Simulation summary

According to r2SCAN+rVV10, zinc-blende TlSb has a theoretical density of 7.34 g/cm³, a cohesion energy of 2.42 eV per atom and an electronic density of states at the Fermi level N(EF) of 0.074 per eV per atom.

According to r2SCAN+rVV10, MoCoP4 (P21212) has a theoretical density of 5.44 g/cm³, a cohesion energy of 4.55 eV per atom and an electronic density of states at the Fermi level N(EF) of 0.326 per eV per atom.

At the r2SCAN+rVV10 level, GeNb2O7 (C2) shows a theoretical density of 4.94 g/cm³, an E_hull (compound itself excluded from the hull) of 66 meV per atom and a cohesion energy of 6.31 eV per atom.

According to r2SCAN+U, Fe2MoO6 (Aea2) has a theoretical density of 4.35 g/cm³ and an E_hull (compound itself excluded from the hull) of 99 meV per atom.

At the r2SCAN+rVV10 level, rock-salt PbSe (Fm-3m) shows a theoretical density of 8.21 g/cm³, an E_hull (compound itself excluded from the hull) of -358 meV per atom and a cohesion energy of 3.57 eV per atom. Experiment gives PbSe (Fm-3m) a density of 8.1 g/cm³ (clausthalite, 288 K) and a cohesive energy of 523 kJ/mol (heats of formation).

At the r2SCAN+rVV10 level, NdFeTe3 (C2/m) shows a theoretical density of 6.74 g/cm³, an E_hull (compound itself excluded from the hull) of 90 meV per atom and an electronic density of states at the Fermi level N(EF) of 0.22 per eV per atom.

At the r2SCAN+rVV10 level, HfSnMoTe6 (P1) shows a theoretical density of 7.10 g/cm³, an E_hull (compound itself excluded from the hull) of 34 meV per atom and an electronic density of states at the Fermi level N(EF) of 0.17 per eV per atom.

According to r2SCAN+rVV10, MgBeSe2 (P3m1) has a theoretical density of 4.24 g/cm³, an E_hull (compound itself excluded from the hull) of 41 meV per atom, a cohesion energy of 3.94 eV per atom and an electronic density of states at the Fermi level N(EF) of 0.04 per eV per atom.

At the r²SCAN level, CoInSn2 (Immm) shows a theoretical density of 7.90 g/cm³, an E_hull (compound itself excluded from the hull) of 108 meV per atom, a cohesion energy of 3.31 eV per atom and an electronic density of states at the Fermi level N(EF) of 0.53 per eV per atom.

At the r²SCAN level, Nb2N3 (Pnma) shows a theoretical density of 7.57 g/cm³, an E_hull (compound itself excluded from the hull) of 13 meV per atom, a cohesion energy of 6.57 eV per atom and an electronic density of states at the Fermi level N(EF) of 0.24 per eV per atom.

According to r²SCAN, KLaTaMoO6 (F-43m) has a theoretical density of 7.05 g/cm³, an E_hull (compound itself excluded from the hull) of 90 meV per atom and a cohesion energy of 6.37 eV per atom.

According to r2SCAN+U, BeV4O9 (P4/n) has a theoretical density of 3.76 g/cm³.

According to r2SCAN+rVV10, TiO(NO3)2 (C2/c) has a theoretical density of 2.35 g/cm³, an E_hull (compound itself excluded from the hull) of 40 meV per atom and a cohesion energy of 4.60 eV per atom.

At the r²SCAN level, TiW (Pm-3m) shows a theoretical density of 12.14 g/cm³, a cohesion energy of 6.19 eV per atom and an electronic density of states at the Fermi level N(EF) of 1.713 per eV per atom.

According to r2SCAN+rVV10, Ge5OSe4 (P-3) has a theoretical density of 5.16 g/cm³, an E_hull (compound itself excluded from the hull) of 98 meV per atom, a cohesion energy of 3.78 eV per atom and an electronic density of states at the Fermi level N(EF) of 0.12 per eV per atom.

At the r²SCAN level, Pd3InSi4 (Pm) shows a theoretical density of 6.55 g/cm³, an E_hull (compound itself excluded from the hull) of 67 meV per atom, a cohesion energy of 4.52 eV per atom and an electronic density of states at the Fermi level N(EF) of 0.24 per eV per atom.